Simulation summary

product complex of the gas-phase protolysis Cu(iPr-amd) + HCl → CuCl + HiPr-amd, singlet; HiPr-amd: N,N'-diisopropylacetamidine, iPr-amd: N,N'-diisopropylacetamidinate
functional: ωB97X-D3(BJ)
Cu-N distance (bond that the reaction breaks): 1.93 Å
Cu-N Mayer bond order (bond that the reaction breaks): 0.57
H-Cl distance (bond that the reaction breaks): 5.91 Å
H-Cl Mayer bond order (bond that the reaction breaks): 0.00
Cu-Cl distance (bond that the reaction forms): 2.11 Å
Cu-Cl Mayer bond order (bond that the reaction forms): 0.94

transition state of the gas-phase ligand exchange Cu(Me-amd) + Al(CH3)3 → Cu(CH3) + Al(Me-amd)(CH3)2, singlet path, step 2 of 2; Me-amd: N,N'-dimethylacetamidinate
functional: ωB97X-D3(BJ)
Cu-N distance (bond that the reaction breaks): 1.94 Å
Cu-N Mayer bond order (bond that the reaction breaks): 0.42
Al-C distance (bond that the reaction breaks): 3.81 Å
Al-C Mayer bond order (bond that the reaction breaks): 0.00
Cu-C distance (bond that the reaction forms): 1.91 Å
Cu-C Mayer bond order (bond that the reaction forms): 1.09

product complex of the gas-phase silylation Cu(Me-amd) + SiH4 → Cu(SiH3) + HMe-amd, singlet; HMe-amd: N,N'-dimethylacetamidine, Me-amd: N,N'-dimethylacetamidinate
functional: ωB97X-D3(BJ)
Cu-N distance (bond that the reaction breaks): 1.97 Å
Cu-N Mayer bond order (bond that the reaction breaks): 0.50
H-Si distance (bond that the reaction breaks): 6.19 Å
H-Si Mayer bond order (bond that the reaction breaks): 0.00
Cu-Si distance (bond that the reaction forms): 2.27 Å
Cu-Si Mayer bond order (bond that the reaction forms): 0.99

transition state of the gas-phase ligand exchange Cu(iPr-amd) + SiH2Cl2 → CuCl + SiH2ClN(C(CH3)(NCH(CH3)2))(CH(CH3)2), singlet path; iPr-amd: N,N'-diisopropylacetamidinate
functional: ωB97X-D3(BJ)
Cu-N distance (breaking bond): 1.89 Å
Cu-N Mayer bond order (breaking bond): 0.72
Si-Cl distance (breaking bond): 2.04 Å
Si-Cl Mayer bond order (breaking bond): 1.18
Cu-Cl distance (forming bond): 3.13 Å
Cu-Cl Mayer bond order (forming bond): 0.03

gaseous Cu(nacnac)(PH3), name: (N,N'-dimethyl-2,4-pentanediiminato)(phosphine)copper
functional: ωB97X-D3(BJ)
Cu-N distance (center to ligand): 1.946 Å
Cu-P distance: 2.158 Å
N-Cu-N angle: 102 degrees
N-Cu-P angle: 129 degrees

gaseous Cu(nacnac)(CO)⁻, doublet, anion of: carbonyl(N,N'-dimethyl-2,4-pentanediiminato)copper
functional: ωB97X-D3(BJ)
remark: more diffuse functions might bind the anion more; the ion is at best metastable
Cu-N distance (center to ligand): 2.010 Å
Cu-C distance (center to ligand): 1.839 Å
C-Cu-N angle: 132 degrees
N-Cu-N angle: 95 degrees

the transition state of the gas-phase protolysis Cu(Me-amd) + N2H4 → Cu(NH2NH) + HMe-amd, singlet path; HMe-amd: N,N'-dimethylacetamidine, Me-amd: N,N'-dimethylacetamidinate
functional: ωB97X-D3(BJ)
Cu-N distance (breaking bond): 1.92 Å
Cu-N Mayer bond order (breaking bond): 0.58
H-N distance (breaking bond): 1.35 Å
H-N Mayer bond order (breaking bond): 0.58
Cu-N distance (forming bond): 1.93 Å
Cu-N Mayer bond order (forming bond): 0.67

the product complex of the gas-phase ligand exchange Cu(dmap)2 + SiH2Cl2 → Cu(dmap)Cl + SiH2ClOCH(CH2N(CH3)2)(CH3), doublet; dmap: 1-dimethylamino-2-propoxide
functional: ωB97X-D3(BJ)
Cu-N distance (bond that the reaction breaks): 2.13 Å
Cu-N Mayer bond order (bond that the reaction breaks): 0.46
Si-Cl distance (bond that the reaction breaks): 3.19 Å
Si-Cl Mayer bond order (bond that the reaction breaks): 0.12
Cu-Cl distance (bond that the reaction forms): 2.25 Å
Cu-Cl Mayer bond order (bond that the reaction forms): 0.77

gas-phase protolysis CuCl + HN(CH3)2 → Cu(N(CH3)2) + HCl
functional: ωB97X-D3(BJ)
Cu-N distance (new bond in the first product): 1.83 Å
Cu-N Mayer bond order (new bond in the first product): 0.94
Hirshfeld charge on the Cu in the first product: 0.36 e
H-Cl distance (new bond in the second product): 1.28 Å
H-Cl Mayer bond order (new bond in the second product): 0.99

transition state of the gas-phase ligand exchange Cu(Me-amd) + BH3 → CuH + BH2N(C(CH3)(NCH3))(CH3), singlet path, step 2 of 2; Me-amd: N,N'-dimethylacetamidinate
functional: ωB97X-D3(BJ)
Cu-N distance (bond that the reaction breaks): 1.95 Å
Cu-N Mayer bond order (bond that the reaction breaks): 0.48
B-H distance (bond that the reaction breaks): 2.30 Å
B-H Mayer bond order (bond that the reaction breaks): 0.18
Cu-H distance (bond that the reaction forms): 1.50 Å
Cu-H Mayer bond order (bond that the reaction forms): 0.79

transition state of the gas-phase ligand exchange Cu(Me-amd) + AlCl3 → CuCl + Al(Me-amd)Cl2, singlet path, step 2 of 2; Me-amd: N,N'-dimethylacetamidinate
functional: ωB97X-D3(BJ)
Cu-N distance (bond that the reaction breaks): 2.07 Å
Cu-N Mayer bond order (bond that the reaction breaks): 0.36
Al-Cl distance (bond that the reaction breaks): 2.26 Å
Al-Cl Mayer bond order (bond that the reaction breaks): 0.76
Cu-Cl distance (bond that the reaction forms): 2.33 Å
Cu-Cl Mayer bond order (bond that the reaction forms): 0.46

the transition state of the gas-phase protolysis Cu(iPr-amd) + CH3OH → Cu(CH3O) + HiPr-amd, singlet path; HiPr-amd: N,N'-diisopropylacetamidine, iPr-amd: N,N'-diisopropylacetamidinate
functional: ωB97X-D3(BJ)
Cu-N distance (breaking bond): 1.90 Å
Cu-N Mayer bond order (breaking bond): 0.67
H-O distance (breaking bond): 1.14 Å
H-O Mayer bond order (breaking bond): 0.64
Cu-O distance (forming bond): 1.96 Å
Cu-O Mayer bond order (forming bond): 0.46

the gas-phase ligand exchange CuCl + Al(N(CH3)2)3 → Cu(N(CH3)2) + Al(N(CH3)2)2Cl
functional: ωB97X-D3(BJ)
Cu-N distance (new bond in the first product): 1.83 Å
Cu-N Mayer bond order (new bond in the first product): 0.94
Hirshfeld charge on the Cu in the first product: 0.36 e
Al-Cl distance (new bond in the second product): 2.10 Å
Al-Cl Mayer bond order (new bond in the second product): 1.13
Hirshfeld charge on the Al in the second product: 0.57 e

reactant complex of the gas-phase protolysis Cu(iPr-amd) + N2H4 → Cu(NH2NH) + HiPr-amd, singlet; HiPr-amd: N,N'-diisopropylacetamidine, iPr-amd: N,N'-diisopropylacetamidinate
functional: ωB97X-D3(BJ)
Cu-N distance (bond that the reaction breaks): 1.88 Å
Cu-N Mayer bond order (bond that the reaction breaks): 0.77
H-N distance (bond that the reaction breaks): 1.02 Å
H-N Mayer bond order (bond that the reaction breaks): 0.98
Cu-N distance (bond that the reaction forms): 1.95 Å
Cu-N Mayer bond order (bond that the reaction forms): 0.58

the gas-phase ligand exchange Cu(iPr-amd) + SiH2Cl2 → CuCl + SiH2ClN(C(CH3)(NCH(CH3)2))(CH(CH3)2), iPr-amd: N,N'-diisopropylacetamidinate
functional: ωB97X-D3(BJ)
Cu-N distance (reacting bond in the first reactant): 2.02 Å
Cu-N Mayer bond order (reacting bond in the first reactant): 0.97
Hirshfeld charge on the Cu in the first reactant: 0.36 e
Si-Cl distance (reacting bond in the second reactant): 2.04 Å
Si-Cl Mayer bond order (reacting bond in the second reactant): 1.18
Hirshfeld charge on the Si in the second reactant: 0.35 e